Simulation summary

* C in Fd-3m, F on C's site, charge -1, spin 1, about C3v symmetry, nucleus: C with 4 C at 1.48 to 1.56 Å, 1.48 Å from the atom with the most spin, mean of 6 alike: PBEsol on HSE06 geometries ¹³C isotropic hyperfine parameter a_iso -7.53 MHz, b(¹³C) (where A∥ = a + 2b) 0.70 MHz, Voronoi spin population of the atom 0.002 electrons
* 4H-SiC, chlorine replacing carbon, 4H polytype, charge +2, spin 1/2, on the hexagonal site of C, about Cs symmetry, nucleus: C with 4 Si at 1.83 to 1.90 Å, 1.83 Å from the atom with the most spin, mean of 2 alike: PBEsol on HSE06 geometries ¹³C isotropic hyperfine parameter a_iso 12.2 MHz, b(¹³C) (where A∥ = a + 2b) 1.93 MHz, Voronoi spin population of the atom 0.025 electrons
* alpha-quartz SiO2 in P3221, C on Si's site, charge -1, spin 1/2, about C1 symmetry, nucleus: C with 3 O at 1.33 to 1.36 Å, part of the defect and with the most spin: DD-PBE0 on HSE06 geometries (remark: this charge is never the stable one) ¹³C isotropic hyperfine parameter a_iso 447 MHz, b(¹³C) (where A∥ = a + 2b) 74.6 MHz, Voronoi spin population of the atom 0.687 electrons
* wurtzite AlN in P63mc, C on N's site, charge +1, spin 1, about C1 symmetry, nucleus: C with 4 Al at 1.97 to 2.15 Å, part of the defect and with the most spin: DD-PBE0 on HSE06 geometries ¹³C isotropic hyperfine parameter a_iso 14.8 MHz, b(¹³C) (where A∥ = a + 2b) -29.2 MHz, Voronoi spin population of the atom 1.239 electrons